Calculated properties

Pb3ZrO8 (C222) | SevenNet-l3i5 (machine-learned potential) (remark: doubtful: the cell and its end members may not have kept one structure) | enthalpy of mixing ΔH_mix from the I41/amd end members PbO2 and ZrO2 11.78 meV/atom